{"compound": "amorphous In-Ga-Zn-O (In:Ga:Zn = 5:1:6)", "system": "H atom (neighbours Zn at 1.66 Å (which has 3 O), Zn at 1.71 Å (3 O); nearest O at 2.60 and 2.64 Å) at an O vacancy holding one H (charge -1; as H on metal; the missing O was bonded to 1 In, 1 Ga and 2 Zn; nearest metals Ga at 1.5 Å, Zn at 1.9 Å, In at 2.0 Å, Zn at 2.7 Å and Zn at 2.8 Å)", "method": "HSE06 on r2SCAN geometries", "remark": "such values missed their lab check, which had only other elements; a learned potential made the glass; it may ionize in a larger cell; metals trap two of the electrons, and in HSE06 such forms are almost never as stable as charge +1", "²H NMR quadrupolar coupling parameter C_Q [MHz]": 0.068, "electric-field-gradient (EFG) asymmetry η": 0.38}
{"compound": "amorphous indium-zinc oxide (1:3 In:Zn)", "system": "H atom (of a hydroxyl; nearest O at 0.997 and 1.66 Å; its O has Zn at 2.01 Å (which has 4 O), In at 2.10 Å (5 O), In at 2.54 Å (6 O)) at interstitial H (charge +1; as a hydroxyl; nearest metals Zn at 2.3 Å, Zn at 2.5 Å, In at 2.8 Å, In at 2.8 Å and In at 3.0 Å)", "method": "r2SCAN", "remark": "such values missed their lab check, which had only other elements; a learned potential made the glass; includes a lasting rearrangement of the glass", "²H NMR quadrupolar coupling parameter C_Q [MHz]": 0.205, "electric-field-gradient (EFG) asymmetry η": 0.05}
{"compound": "amorphous In-Ga-Zn-O (In:Ga:Zn = 1:1:2)", "system": "H atom (of a hydroxyl; nearest O at 0.986 and 1.67 Å; its O has Zn at 2.00 Å (which has 4 O), Zn at 2.03 Å (4 O), Zn at 2.11 Å (4 O)) at interstitial H (charge -1; as a hydroxyl; nearest metals Zn at 2.4 Å, Zn at 2.5 Å, Zn at 2.5 Å, Ga at 2.5 Å and Zn at 2.9 Å)", "method": "r2SCAN", "remark": "such values missed their lab check, which had only other elements; a learned potential made the glass; it may ionize in a larger cell; metals trap two of the electrons, and in HSE06 such forms are almost never as stable as charge +1", "²H NMR quadrupolar coupling parameter C_Q [MHz]": 0.222, "electric-field-gradient (EFG) asymmetry η": 0.04}
{"compound": "amorphous In-Ga-Zn-O (In:Ga:Zn = 2:1:1)", "system": "H atom (neighbours Ga at 1.61 Å (which has 5 O); nearest O at 2.53 and 2.60 Å) at interstitial H (charge -1; as H on metal; nearest metals Ga at 1.6 Å, In at 2.6 Å, Ga at 2.7 Å, Zn at 2.7 Å and Ga at 2.8 Å)", "method": "LAK on r2SCAN geometries", "remark": "such values missed their lab check, which had only other elements; a learned potential made the glass; usually not the lowest form at this charge", "²H NMR quadrupolar coupling parameter C_Q [MHz]": 0.060, "electric-field-gradient (EFG) asymmetry η": 0.09}
{"compound": "amorphous In-Ga-Zn-O (In:Ga:Zn = 3:2:1)", "system": "H atom (neighbours Ga at 1.53 Å (which has 3 O); nearest O at 2.54 and 2.67 Å) at an O vacancy with two H 2.1 and 4.1 Å away (charge +2; as one H on metal and a hydroxyl; the missing O was bonded to 1 In and 2 Ga; the metals nearest to the vacant site are Ga at 2.4 Å, In at 2.5 Å, Ga at 2.6 Å, In at 3.2 Å and In at 3.3 Å)", "method": "HSE06 on r2SCAN geometries", "remark": "such values missed their lab check, which had only other elements; a learned potential made the glass", "²H NMR quadrupolar coupling parameter C_Q [MHz]": 0.090, "electric-field-gradient (EFG) asymmetry η": 0.02}
{"compound": "amorphous gallium-zinc oxide (2:1 Ga:Zn)", "system": "H atom (of a hydroxyl; nearest O at 1.053 and 1.44 Å; its O has Ga at 1.85 Å (which has 4 O), Ga at 1.87 Å (4 O)) at interstitial H (charge +1; as a hydroxyl; nearest metals Ga at 2.2 Å, Ga at 2.4 Å, Ga at 2.6 Å, Ga at 3.1 Å and Zn at 3.3 Å)", "method": "HSE06 on r2SCAN geometries", "remark": "such values missed their lab check, which had only other elements; a learned potential made the glass", "²H NMR quadrupolar coupling parameter C_Q [MHz]": 0.105, "electric-field-gradient (EFG) asymmetry η": 0.19}
{"compound": "amorphous indium-zinc oxide (1:2 In:Zn)", "system": "H atom (of a hydroxyl; nearest O at 0.976 and 1.90 Å; its O has Zn at 1.97 Å (which has 4 O), Zn at 2.19 Å (5 O)) at interstitial H (charge -1; as a hydroxyl; nearest metals Zn at 2.4 Å, Zn at 2.5 Å, Zn at 2.5 Å, Zn at 2.5 Å and In at 3.1 Å)", "method": "HSE06 on r2SCAN geometries", "remark": "such values missed their lab check, which had only other elements; a learned potential made the glass; it may ionize in a larger cell; metals trap two of the electrons, and in HSE06 such forms are almost never as stable as charge +1; includes a lasting rearrangement of the glass", "²H NMR quadrupolar coupling parameter C_Q [MHz]": 0.262, "electric-field-gradient (EFG) asymmetry η": 0.07}
{"compound": "amorphous gallium-zinc oxide (5:1 Ga:Zn)", "system": "H atom (neighbours Ga at 1.62 Å (which has 4 O); nearest O at 2.49 and 2.56 Å) at an O vacancy holding two H (charge 0; as two H on metals; the missing O was bonded to 3 Ga; nearest metals Ga at 1.7 Å, Ga at 1.9 Å, Ga at 2.0 Å, Ga at 3.2 Å and Zn at 3.2 Å)", "method": "r2SCAN", "remark": "such values missed their lab check, which had only other elements; a learned potential made the glass; includes a lasting rearrangement of the glass", "²H NMR quadrupolar coupling parameter C_Q [MHz]": 0.058, "electric-field-gradient (EFG) asymmetry η": 0.24}